- CaTaIr (P4/nmm): DFT-r2SCAN lattice constant a 4.482 Å, lattice constant c 7.022 Å, density 9.727 g/cm³, mean distance to the nearest neighbour 2.785 Å, shortest distance between two atoms 2.562 Å
- rhombohedral CdBr2 (#166), nanosheet, 4-layer slab: r2SCAN+rVV10 electron affinity 4.00 eV
- rhombohedral Cu2AgNi (#160), (11-20) surface plane, 3.9 Å thick film: MACE-MPA-0 (machine-learned potential) surface energy 1.29 J/m2
- tetragonal InSb (#136), (100) surface plane, 11.9 Å thick film: DFT (LDA) (remark: doubtful: it includes the strain energy of another functional's geometry) surface energy 0.34 J/m2
- tetragonal BiPd4La2Sb3 (#115), Cu_Pd center (site 2 of 3), 1 out of 16: DFT-PBEsol density of states within about 0.4 eV of the Fermi level 0.420 states/eV per atom
- monoclinic CaLi2I4 (#12), (110) surface plane, 13.0 Å thick film: DFT-HSE06 calculated smallest direct gap 4.952 eV
- Y3CuGa2Al3 (P-62m): DFT-PBEsol bulk modulus 87 GPa
- tetragonal PdPt5 (#123), V_Pt[0] center (site 3 of 3), 24-atom supercell: r2SCAN+SOC density of states within about 0.4 eV of the Fermi level 1.346 states/eV per atom
- cubic NiIrTiSc (#216), Sc_Ir[0] center, 32-atom supercell: DFT-r2SCAN density of states within about 0.4 eV of the Fermi level 0.904 states/eV per atom
- tetragonal ZnRu2Y3 (#123): PET-OMat-S (machine-learned potential) formation energy -0.36 eV/atom
- trigonal SnPd6La2 (#147), Pd_i[0] center, 27-atom supercell: r2SCAN+SOC (remark: doubtful: the average over energy may be far from the value at the Fermi level itself, and can even change the other way) density of states within about 0.4 eV of the Fermi level 0.463 states/eV per atom
- tetragonal ordered Cd0.5Zn0.5S0.5Se0.5 (#115), Te_S center, 1 out of 8: DFT-r2SCAN lattice constant a 4.088 Å, lattice constant c 11.73 Å, mean distance from the doped site to its 4 nearest neighbours 2.681 Å, change in volume per atom 2.284 %
- cubic La3Se4 (#220), Zr_La center, 1 out of 12: r2SCAN+SOC density of states within about 0.4 eV of the Fermi level 0.541 states/eV per atom
- rhombohedral ordered Hf0.75Zr0.25Co (#166), Co_Hf[0] center (site 2 of 2), 32-atom supercell: r2SCAN+rVV10 density of states within about 0.4 eV of the Fermi level 0.425 states/eV per atom, spin polarisation near the Fermi level 63.03 %, net spin moment of the cell 17.25 μB, largest spin moment on one atom 2.176 μB
- orthorhombic PtVB (#63), (001) surface plane, 4.4 Å thick film: DFT-r2SCAN mean distance to the nearest neighbour 2.052 Å, distance between the film's outermost nuclei 3.244 Å, shortest distance between two atoms 1.692 Å
- cubic ZnRhZrMg (#216), (110) surface plane, 4.5 Å thick film: r2SCAN-L (remark: doubtful: it includes the strain energy of another functional's geometry) surface energy 1.37 J/m2
- orthorhombic Al5Ni3Ru2 (#65), (100) surface plane, 4.1 Å thick film: HISS calculated band gap 0.00 eV
- trigonal Al3Ga2NiSc3 (#157), Hg_Ga center, 1 out of 6: r2SCAN+SOC substitution energy 0.57 eV
- rhombohedral ordered MoS0.5SeTe0.5 (#160): r2SCAN+rVV10 lattice constant a 3.329 Å, lattice constant c 39.39 Å
- monoclinic Ga7Zn5La (#5), V_Zn[0] center (next to 7 Ga and 3 Zn), 26-atom supercell: DFT-HSE06 density of states within about 0.4 eV of the Fermi level 0.291 states/eV per atom
- rhombohedral LaOH (#166), (11-20) surface plane, 6.0 Å thick film: r2SCAN+D4+SOC surface energy 1.04 J/m2
- Ca2LaTaO6 (R-3), Zr substituting for Ta, 1 in 7: optB88-vdW (remark: doubtful: the moment doesn't fit the electron count, so bands are partly filled on this k-mesh) net spin moment of the cell 0.879 μB, largest spin moment on one atom 0.072 μB
- monoclinic ordered BaAu2Si0.5Ge0.5S2Se2 (#3): DFT (LDA) formation energy -0.77 eV/atom
- rhombohedral Al6C3N2 (#166), Sn_Al center (next to 1 C and 3 N), 1 out of 24: optPBE-vdW calculated gap between filled and empty levels 0.000 eV
- rhombohedral AlTi (#166), (0001) surface plane, 9.1 Å thick film: HISS (remark: doubtful: it includes the strain energy of another functional's geometry) surface energy 0.70 J/m2
- tetragonal Hf2Ge (#140), Be_Ge center, x_Be = 12.5%: DFT-PBEsol density of states within about 0.4 eV of the Fermi level 0.607 states/eV per atom
- orthorhombic Mo2WSi6 (#69), (001) surface plane, 13.6 Å thick film: DFT-r2SCAN mean distance to the nearest neighbour 2.551 Å, distance between the film's outermost nuclei 11.32 Å, shortest distance between two atoms 2.508 Å
- RhPt2 (I4/mmm), Pd substituting for Rh, 1 in 9: DFT-HSE06 substitution energy 0.08 eV
- monoclinic ordered W0.6Mo0.4S1.4Se0.6 (#8), nanosheet, thickness 1 layer: optB88-vdW (remark: doubtful) ionization potential 5.43 eV
- tetragonal Co3Rh2 (#139): DFT-PBEsol elastic constant C13 197.3 GPa, elastic constant C33 323.6 GPa, elastic constant C44 177.6 GPa, largest spin moment on one atom 1.711 μB, Poisson's ratio (Hill average) 0.278, longitudinal speed of sound in a polycrystal 6.235 km/s
- Ba2NiN2 (I4/mmm), (001) surface, 18.9 Å film: N12-SX magnetic moment 0.40 μB/atom
- monoclinic ordered Hf0.4Zr0.6Se2 (#12), nanosheet, thickness 1 layer: r2SCAN+D3(BJ)-ATM cleavage energy 0.29 J/m2